Simulation summary

AgRhSe2 [P63/mmc] by r2SCAN meta-GGA -> second-order elastic constant C<sub>11</sub> 111 GPa, second-order elastic constant C<sub>12</sub> 45.5 GPa, second-order elastic constant C<sub>13</sub> 59.3 GPa, second-order elastic constant C<sub>33</sub> 215 GPa, second-order elastic constant C<sub>44</sub> 4.7 GPa